First-principles data

We ran rev-vdW-DF2 on Mg2SbAsSe6 (space group R3) (remark: doubtful) and found that its hole eff. mass (directional harmonic avg.) is 0.438 m_e.
We ran DFT (r2SCAN) on Na2GaBO4 (space group I-4) and found that its hole eff. mass (directional harmonic avg.) is 2.719 m_e.